Computed values

We ran DFT-PBEsol on Re$_2$Y (space group P6$_3$/mmc) (after r2SCAN structural relaxation) and found that its ballistic-limit conductance per cross-sectional area, current crossing the (0001) plane is 0.603 ×10¹⁵ S/m², its ballistic-limit conductance per cross-sectional area, current crossing the (10-10) plane is 0.504 ×10¹⁵ S/m², its ballistic-limit conductance per cross-sectional area, current crossing the (11-20) plane is 0.520 ×10¹⁵ S/m² and its ballistic-limit conductance per cross-sectional area, current crossing the (10-11) plane is 0.569 ×10¹⁵ S/m².
When Pt2NiGe (space group Fmmm) (r2SCAN structure, axes a < b < c) is calculated with DFT-r2SCAN, the ballistic-limit conductance per cross-sectional area, current crossing the (111) plane is 0.163 ×10¹⁵ S/m².
When B19 IrMo (space group Pmma) (at the r2SCAN equilibrium geometry, lattice constants ordered b < a < c) is calculated with DFT-PBEsol, the ballistic-limit conductance per cross-sectional area, current crossing the (111) plane is 1.14 ×10¹⁵ S/m².
When Ga$_2$LiRh (space group Fm-3m) (after r2SCAN structural relaxation) is calculated with DFT-HSE06, the ballistic-limit conductance per cross-sectional area, current crossing the (001) plane is 0.926 ×10¹⁵ S/m², the ballistic-limit conductance per cross-sectional area, current crossing the (110) plane is 0.889 ×10¹⁵ S/m² and the ballistic-limit conductance per cross-sectional area, current crossing the (111) plane is 0.926 ×10¹⁵ S/m².
We ran DFT-HSE06 on MgRu$_2$Sc$_3$ (space group P4/mmm) (after r2SCAN structural relaxation) and found that its ballistic-limit conductance per cross-sectional area, current crossing the (001) plane is 0.556 ×10¹⁵ S/m², its ballistic-limit conductance per cross-sectional area, current crossing the (100) plane is 0.522 ×10¹⁵ S/m², its ballistic-limit conductance per cross-sectional area, current crossing the (110) plane is 0.591 ×10¹⁵ S/m², its ballistic-limit conductance per cross-sectional area, current crossing the (101) plane is 0.566 ×10¹⁵ S/m² and its ballistic-limit conductance per cross-sectional area, current crossing the (111) plane is 0.603 ×10¹⁵ S/m².
We ran DFT-r2SCAN on magnesium (space group I4/mmm) (after r2SCAN structural relaxation) (remark: in the main functional it relaxed into a higher symmetry; the lattice has imaginary phonons at 295 K in one or more functionals) and found that its ballistic-limit conductance per cross-sectional area, current crossing the (001) plane is 0.921 ×10¹⁵ S/m², its ballistic-limit conductance per cross-sectional area, current crossing the (100) plane is 0.921 ×10¹⁵ S/m², its ballistic-limit conductance per cross-sectional area, current crossing the (110) plane is 0.922 ×10¹⁵ S/m², its ballistic-limit conductance per cross-sectional area, current crossing the (101) plane is 0.921 ×10¹⁵ S/m² and its ballistic-limit conductance per cross-sectional area, current crossing the (111) plane is 0.922 ×10¹⁵ S/m².
We ran r2SCAN + SOC on PtSb$_2$Zr$_6$ (space group P-62m) (after r2SCAN structural relaxation) and found that its ballistic-limit conductance per cross-sectional area, current crossing the (0001) plane is 0.713 ×10¹⁵ S/m², its ballistic-limit conductance per cross-sectional area, current crossing the (10-10) plane is 0.196 ×10¹⁵ S/m², its ballistic-limit conductance per cross-sectional area, current crossing the (11-20) plane is 0.197 ×10¹⁵ S/m² and its ballistic-limit conductance per cross-sectional area, current crossing the (10-11) plane is 0.634 ×10¹⁵ S/m².
We ran r2SCAN + SOC on ε-Au$_3$In (r2SCAN-optimized geometry with lattice parameters a < c < b) and found that its ballistic-limit conductance per cross-sectional area, current crossing the (111) plane is 0.772 ×10¹⁵ S/m².
We ran DFT-r2SCAN on β′-AuZn (after r2SCAN structural relaxation) (remark: the lattice has imaginary phonons at 295 K in one or more functionals) and found that its ballistic-limit conductance per cross-sectional area, current crossing the (001) plane is 0.913 ×10¹⁵ S/m², its ballistic-limit conductance per cross-sectional area, current crossing the (110) plane is 0.893 ×10¹⁵ S/m² and its ballistic-limit conductance per cross-sectional area, current crossing the (111) plane is 0.930 ×10¹⁵ S/m².
When C$_4$NiSc$_3$ (space group Immm) (relaxed using the r2SCAN functional, a the shortest axis and c the longest) is calculated with DFT-r2SCAN, the ballistic-limit conductance per cross-sectional area, current crossing the (111) plane is 0.310 ×10¹⁵ S/m².
When Pd3Be (space group Cmcm) (r2SCAN structure, axes a < c < b) is calculated with DFT-r2SCAN, the ballistic-limit conductance per cross-sectional area, current crossing the (111) plane is 0.686 ×10¹⁵ S/m².
When LaPt (space group Cmcm) (r2SCAN structure, axes a < c < b) is calculated with r2SCAN + SOC, the ballistic-limit conductance per cross-sectional area, current crossing the (001) plane is 0.715 ×10¹⁵ S/m², the ballistic-limit conductance per cross-sectional area, current crossing the (100) plane is 0.583 ×10¹⁵ S/m², the ballistic-limit conductance per cross-sectional area, current crossing the (010) plane is 0.450 ×10¹⁵ S/m², the ballistic-limit conductance per cross-sectional area, current crossing the (110) plane is 0.586 ×10¹⁵ S/m², the ballistic-limit conductance per cross-sectional area, current crossing the (101) plane is 0.696 ×10¹⁵ S/m² and the ballistic-limit conductance per cross-sectional area, current crossing the (011) plane is 0.679 ×10¹⁵ S/m².
When GeHfRh (space group P-62m) (after r2SCAN structural relaxation) is calculated with DFT-HSE06, the ballistic-limit conductance per cross-sectional area, current crossing the (0001) plane is 0.446 ×10¹⁵ S/m², the ballistic-limit conductance per cross-sectional area, current crossing the (10-10) plane is 0.287 ×10¹⁵ S/m², the ballistic-limit conductance per cross-sectional area, current crossing the (11-20) plane is 0.291 ×10¹⁵ S/m² and the ballistic-limit conductance per cross-sectional area, current crossing the (10-11) plane is 0.432 ×10¹⁵ S/m².
When LaMg$_2$Ni (space group Cmcm) (r2SCAN-optimized geometry with lattice parameters a < c < b) is calculated with LAK, the ballistic-limit conductance per cross-sectional area, current crossing the (111) plane is 0.436 ×10¹⁵ S/m².
When Au$_2$Nb (space group P6/mmm) (after r2SCAN structural relaxation) is calculated with DFT-r2SCAN (remark: the lattice has imaginary phonons at 295 K in one or more functionals), the ballistic-limit conductance per cross-sectional area, current crossing the (0001) plane is 0.611 ×10¹⁵ S/m², the ballistic-limit conductance per cross-sectional area, current crossing the (10-10) plane is 0.259 ×10¹⁵ S/m², the ballistic-limit conductance per cross-sectional area, current crossing the (11-20) plane is 0.265 ×10¹⁵ S/m² and the ballistic-limit conductance per cross-sectional area, current crossing the (10-11) plane is 0.554 ×10¹⁵ S/m².
When SrAu5 (space group P6/mmm) (r2SCAN structure) is calculated with DFT-PBEsol, the ballistic-limit conductance per cross-sectional area, current crossing the (0001) plane is 0.687 ×10¹⁵ S/m², the ballistic-limit conductance per cross-sectional area, current crossing the (10-10) plane is 0.438 ×10¹⁵ S/m², the ballistic-limit conductance per cross-sectional area, current crossing the (11-20) plane is 0.453 ×10¹⁵ S/m² and the ballistic-limit conductance per cross-sectional area, current crossing the (10-11) plane is 0.621 ×10¹⁵ S/m².
When PtScZn (space group Cmcm) (r2SCAN-optimized geometry with lattice parameters a < c < b) is calculated with r2SCAN + SOC, the ballistic-limit conductance per cross-sectional area, current crossing the (111) plane is 0.546 ×10¹⁵ S/m².
We ran r2SCAN + SOC on As$_2$CaPd$_2$ (space group I4/mmm) (after r2SCAN structural relaxation) and found that its ballistic-limit conductance per cross-sectional area, current crossing the (001) plane is 0.620 ×10¹⁵ S/m², its ballistic-limit conductance per cross-sectional area, current crossing the (100) plane is 0.460 ×10¹⁵ S/m², its ballistic-limit conductance per cross-sectional area, current crossing the (110) plane is 0.467 ×10¹⁵ S/m², its ballistic-limit conductance per cross-sectional area, current crossing the (101) plane is 0.488 ×10¹⁵ S/m² and its ballistic-limit conductance per cross-sectional area, current crossing the (111) plane is 0.476 ×10¹⁵ S/m².
We ran DFT-HSE06 on HfNiP (space group Pnma) (at the r2SCAN equilibrium geometry, lattice constants ordered b < a < c) and found that its ballistic-limit conductance per cross-sectional area, current crossing the (001) plane is 0.305 ×10¹⁵ S/m², its ballistic-limit conductance per cross-sectional area, current crossing the (100) plane is 0.401 ×10¹⁵ S/m², its ballistic-limit conductance per cross-sectional area, current crossing the (010) plane is 0.286 ×10¹⁵ S/m², its ballistic-limit conductance per cross-sectional area, current crossing the (110) plane is 0.316 ×10¹⁵ S/m², its ballistic-limit conductance per cross-sectional area, current crossing the (101) plane is 0.374 ×10¹⁵ S/m² and its ballistic-limit conductance per cross-sectional area, current crossing the (011) plane is 0.294 ×10¹⁵ S/m².
We ran r2SCAN + SOC on CaAuCd (space group Pnma) (r2SCAN structure, axes b < a < c) and found that its ballistic-limit conductance per cross-sectional area, current crossing the (111) plane is 0.448 ×10¹⁵ S/m².
When Chevrel-phase Mo$_6$S$_8$Sn (after r2SCAN structural relaxation) is calculated with LAK, the ballistic-limit conductance per cross-sectional area, current crossing the (0001) plane is 0.261 ×10¹⁵ S/m², the ballistic-limit conductance per cross-sectional area, current crossing the (10-10) plane is 0.209 ×10¹⁵ S/m², the ballistic-limit conductance per cross-sectional area, current crossing the (11-20) plane is 0.206 ×10¹⁵ S/m² and the ballistic-limit conductance per cross-sectional area, current crossing the (10-11) plane is 0.234 ×10¹⁵ S/m².
When In$_2$IrLa (space group Cmcm) (r2SCAN-optimized geometry with lattice parameters a < c < b) is calculated with DFT-HSE06, the ballistic-limit conductance per cross-sectional area, current crossing the (111) plane is 0.390 ×10¹⁵ S/m².
When AuGeLa (space group P6$_3$mc) (after r2SCAN structural relaxation) is calculated with DFT-r2SCAN, the ballistic-limit conductance per cross-sectional area, current crossing the (0001) plane is 0.0529 ×10¹⁵ S/m², the ballistic-limit conductance per cross-sectional area, current crossing the (10-10) plane is 0.108 ×10¹⁵ S/m², the ballistic-limit conductance per cross-sectional area, current crossing the (11-20) plane is 0.107 ×10¹⁵ S/m² and the ballistic-limit conductance per cross-sectional area, current crossing the (10-11) plane is 0.102 ×10¹⁵ S/m².
We ran DFT-PBEsol on RhSb (space group Pnma) (at the r2SCAN equilibrium geometry, lattice constants ordered b < a < c) and found that its ballistic-limit conductance per cross-sectional area, current crossing the (111) plane is 0.373 ×10¹⁵ S/m².
We ran r2SCAN + SOC on NbPdSi (space group Pnma) (at the r2SCAN equilibrium geometry, lattice constants ordered b < a < c) and found that its ballistic-limit conductance per cross-sectional area, current crossing the (111) plane is 0.377 ×10¹⁵ S/m².
We ran DFT-r2SCAN on Al$_3$Os$_2$ (space group I4/mmm) (after r2SCAN structural relaxation) and found that its ballistic-limit conductance per cross-sectional area, current crossing the (001) plane is 0.231 ×10¹⁵ S/m², its ballistic-limit conductance per cross-sectional area, current crossing the (100) plane is 0.535 ×10¹⁵ S/m², its ballistic-limit conductance per cross-sectional area, current crossing the (110) plane is 0.561 ×10¹⁵ S/m², its ballistic-limit conductance per cross-sectional area, current crossing the (101) plane is 0.526 ×10¹⁵ S/m² and its ballistic-limit conductance per cross-sectional area, current crossing the (111) plane is 0.557 ×10¹⁵ S/m².
We ran r2SCAN + SOC on Hf$_2$InPd$_2$ (space group P4/mbm) (after r2SCAN structural relaxation) and found that its ballistic-limit conductance per cross-sectional area, current crossing the (001) plane is 0.699 ×10¹⁵ S/m², its ballistic-limit conductance per cross-sectional area, current crossing the (100) plane is 0.273 ×10¹⁵ S/m², its ballistic-limit conductance per cross-sectional area, current crossing the (110) plane is 0.253 ×10¹⁵ S/m², its ballistic-limit conductance per cross-sectional area, current crossing the (101) plane is 0.648 ×10¹⁵ S/m² and its ballistic-limit conductance per cross-sectional area, current crossing the (111) plane is 0.611 ×10¹⁵ S/m².
We ran r2SCAN + SOC on 4H hexagonal silver (after r2SCAN structural relaxation) and found that its ballistic-limit conductance per cross-sectional area, current crossing the (0001) plane is 0.848 ×10¹⁵ S/m², its ballistic-limit conductance per cross-sectional area, current crossing the (10-10) plane is 0.855 ×10¹⁵ S/m², its ballistic-limit conductance per cross-sectional area, current crossing the (11-20) plane is 0.911 ×10¹⁵ S/m² and its ballistic-limit conductance per cross-sectional area, current crossing the (10-11) plane is 0.859 ×10¹⁵ S/m².
When HfSiV (space group P4/nmm) (after r2SCAN structural relaxation) is calculated with LAK, the ballistic-limit conductance per cross-sectional area, current crossing the (001) plane is 0.297 ×10¹⁵ S/m², the ballistic-limit conductance per cross-sectional area, current crossing the (100) plane is 0.547 ×10¹⁵ S/m², the ballistic-limit conductance per cross-sectional area, current crossing the (110) plane is 0.480 ×10¹⁵ S/m², the ballistic-limit conductance per cross-sectional area, current crossing the (101) plane is 0.502 ×10¹⁵ S/m² and the ballistic-limit conductance per cross-sectional area, current crossing the (111) plane is 0.471 ×10¹⁵ S/m².
We ran r2SCAN + SOC on Ge$_2$NiSr (space group Cmcm) (after r2SCAN structural relaxation, unit cell with c < a < b) and found that its ballistic-limit conductance per cross-sectional area, current crossing the (111) plane is 0.602 ×10¹⁵ S/m².
We ran DFT-PBEsol on Li2MgPb (space group Fm-3m) (r2SCAN structure) and found that its ballistic-limit conductance per cross-sectional area, current crossing the (001) plane is 0.397 ×10¹⁵ S/m², its ballistic-limit conductance per cross-sectional area, current crossing the (110) plane is 0.424 ×10¹⁵ S/m² and its ballistic-limit conductance per cross-sectional area, current crossing the (111) plane is 0.432 ×10¹⁵ S/m².
We ran LAK on AsB$_2$Ir$_5$Mg$_2$ (space group P4/mbm) (after r2SCAN structural relaxation) and found that its ballistic-limit conductance per cross-sectional area, current crossing the (001) plane is 0.646 ×10¹⁵ S/m², its ballistic-limit conductance per cross-sectional area, current crossing the (100) plane is 0.294 ×10¹⁵ S/m², its ballistic-limit conductance per cross-sectional area, current crossing the (110) plane is 0.292 ×10¹⁵ S/m², its ballistic-limit conductance per cross-sectional area, current crossing the (101) plane is 0.620 ×10¹⁵ S/m² and its ballistic-limit conductance per cross-sectional area, current crossing the (111) plane is 0.599 ×10¹⁵ S/m².